Calculated properties

- thallium hexafluoroarsenate (TlAsF$_6$) [R$\bar{3}$]: DFT (r2SCAN) mean atomic volume 15.2 Å³ per atom